Calculated properties

1. ordered Cs0.5Rb0.5CdP (P-3m1, #164): r²SCAN+D4+SOC V/N 31 Å³/atom
2. Al3BNAs2P (Cm, #8): r2SCAN meta-GGA V/N 17 Å³/atom